Simulation summary

Formula, Symmetry, System, Theory, Enthalpy of solution of Mg substituting for Si [eV], Solution energy of Mg on the Si site at saturation [eV], Volume change per Mg atom substituting for Si [Å3], Mg_Si–vacancy binding energy [eV]
C54 TiSi2, Fddd, dilute Mg solute, r2SCAN, 1.65, 1.95, 8.1, 0.99